According to r2SCAN+rVV10, SiH₃Cl(ads) on clean Ir(111) (coverage 0.98 per nm², reacted: split into SiCl (on Ir) and 3 × H (on Ir), 3 Si-H bonds opened) has a minimum Si-Ir distance between adsorbate Si and surface Ir of 2.27 angstrom and a minimum H-Ir distance between adsorbate H and surface Ir of 1.59 angstrom.